Computed values

| compound | symmetry | theory | energy of formation [eV per atom] |
|---|---|---|---|
| trigonal InGa12AlN14 | P3, No. 143 | r²SCAN | -0.7 |